Computed values

PBEsol+DMFT gives TiZrSb [I4mm] a largest local d moment surviving at long times in the paramagnet of 0.231 Bohr magnetons, an instantaneous d-shell moment (maximum over sites) of 1.666 Bohr magnetons and a quasiparticle mass renormalisation of 1.139.

PBEsol+DMFT gives SnRh2Y [I4/mmm, no. 139] a largest local d moment surviving at long times in the paramagnet of 0.000 Bohr magnetons, an instantaneous d-shell moment (maximum over sites) of 1.171 Bohr magnetons and a quasiparticle mass renormalisation of 1.082.